Calculations on H at an interstitial site in a-Ga2O3 (180-atom sample no. 7) with DD-PBE0 + transition-state theory with r2SCAN prefactors (remark: a learned potential made the glass; the activation energy is too high, to judge by measurements) yield a lg(D / cm² s⁻¹) at 100 °C for q = +1 of -18.5, a lg(D / cm² s⁻¹) at 200 °C for q = +1 of -15.0, a lg(D / cm² s⁻¹) at 300 °C for q = +1 of -12.6 and a lg(D / cm² s⁻¹) at 400 °C for q = +1 of -11.0. With HISS + transition-state theory with r2SCAN prefactors, we obtain for oxygen vacancy in amorphous mixed In–Zn oxide, metal ratio In:Zn = 1:2 (156-atom sample no. 6) (remark: a learned potential made the glass; not checked against measurements; the highest saddle's energy is only estimated) a lg(D / cm² s⁻¹) at 400 °C, Fermi level at E_C, with trapping at charge 0 of -11.4.